Calculated properties

At the DFT (r2SCAN) level, W substituting for Pd in TaPd2 [Immm] (1 in 18) shows an a of 2.868 Å, a cell length b of 3.844 Å, a c of 8.506 Å, an average of the 12 shortest interatomic distances from the doping site of 2.806 Å and an atomic volume change ΔΩ/Ω$_0$ of 0.605 %. At the DFT (PBEsol) level, Cd$_{Bi}$ in scandium bismuth aluminum oxide ScBi$_2$AlO$_6$ [P2$_1$/c] (1-in-8 replacement) shows a substitution energy E$_{sub}$ of 1.26 eV. According to hybrid DFT (HSE06), neutral Mg$_{Zn}$ in ordered Mg$_{0.25}$Cd$_{0.25}$Zn$_{0.5}$O [I$\bar{4}$2m] (32 atoms/cell) has a calculated widest band gap in the vicinity of the Fermi level of 2.593 eV and a calculated E$_{gap}$ (HOMO-LUMO) of 2.593 eV. According to DFT (r2SCAN), Cl substituting for O (1-fold site) in SrFeCr2O8 [P-3] (1 in 24) has an a of 5.453 Å, a c of 6.782 Å, a ⟨d$_{NN}$⟩ at the dopant site of 2.220 Å and an atomic volume change ΔΩ/Ω$_0$ of 2.247 %. At the optPBE-vdW level, Hf substituting for Sc in Y3ScO6 [Cmc21] (1 in 4) (remark: doubtful: it includes the strain energy of another functional's geometry) shows a substitution energy E$_{sub}$ of 1.69 eV. According to hybrid DFT (HSE06), the (11$\bar{2}$0) face of Nb-Au-Ag compound NbAu$_2$Ag [R3m] (film thickness 7.3 Å) has a density of states N(E) averaged over approximately E$_F$ ± 0.2 eV of 0.379 states/eV per atom. At the optB88-vdW level, Ca$_4$MgTe$_4$S [Immm] (remark: doubtful: the cell and its end members may not have kept one structure) shows a ΔE$_{mix}$ vs. Immm Ca$_4$MgS$_5$ and Immm Ca$_4$MgTe$_5$ of 33.94 meV atom⁻¹. At the DFT (r2SCAN) level, neutral v$_{In}$ in Y-In-Sn compound Y$_2$InSn$_2$ [P4/mbm] (30 atoms/cell) shows a density of states N(E) averaged over approximately E$_F$ ± 0.4 eV of 0.425 states/eV per atom. According to WC, the (110) face of CoPTe [P2$_1$/c] (film thickness 12.2 Å) has a work function φ of 4.57 eV. According to DFT (LDA), ordered PbS$_{0.2}$Se$_{0.4}$Te$_{0.4}$ [Imm2] has a m$_h$* (harmonic average over directions) of 0.118 m₀. According to DFT (PBEsol), neutral v$_{Si}$ in tugtupite (Na$_4$BeAlSi$_4$O$_{12}$Cl) (pure-element reservoirs, 46-atom supercell) has a defect formation energy of 15.82 eV. At the HSE06+D3 level, ordered Hf$_{0.5}$Zr$_{0.5}$S$_{0.5}$Se$_{1.5}$ [Cm] shows a calculated VBM–CBM gap of 1.21 eV. According to HISS, the (110) face of ordered Cd$_{0.5}$Hg$_{0.5}$Te [I$\bar{4}$2d] (film thickness 11.5 Å) has a CBM depth below vacuum of 3.97 eV. According to N12, gadolinium(III) fluoride (GdF$_3$) [Pnma] (remark: doubtful: it includes the strain energy of another functional's geometry) has an enthalpy of formation of -4.14 eV per atom. Measurements on it find a formation enthalpy of -1691 kJ/mol, or -4.381 eV/atom (298 K). At the r2SCAN-L level, Ca$_{Zn}$ in ilmenite-type zinc tin trioxide [R$\bar{3}$] (1-in-8 replacement) (remark: doubtful: it includes the strain energy of another functional's geometry) shows a substitution energy E$_{sub}$ of -3.48 eV. At the DFT (PBEsol) level, the Ni-Pt-Ag compound Ni$_2$PtAg$_5$ [Cmmm] shows an enthalpy of formation of 0.16 eV per atom.